DFT results

Task: estimate the HISS result for Y on Si's site in zinc-blende SiGe [F-43m] (an ordered alloy, net spin 0 μB at charge +1 and 1 μB at charge 0) (remark: such values missed their lab check).
Answer: vertical optical emission energy, conduction band to defect, charge +1 before capture 1.01 eV and E$_{abs}$ for hole photoemission to the valence band from q = +1 (vertical) 0.34 eV

Task: estimate the ωB97M-V//ωB97X-D3(BJ) result for gaseous OsF5 (name: osmium pentafluoride).
Answer: Os(5d) character of the hole left by vertical ionisation 56 %, F(2p) character of the hole left by vertical ionisation 42 % and RMS radius of the orbital vacated by vertical ionization 1.4 Å

Task: estimate the r²SCAN+rVV10 result for SiMe2Cl2 adsorbed on TiN(111), with a full layer of NH in the places of the next N (coverage 1.08 per nm², intact) (remark: not checked against measurements; an idealized termination).
Answer: adsorbate binding energy E$_{b}$ (more negative = stronger binding) -0.48 eV

Task: estimate the r²SCAN with HSE06 band edges result for Ag on In's site in ZnInGaO4 [R3m].
Answer: highest stable defect charge state 2 e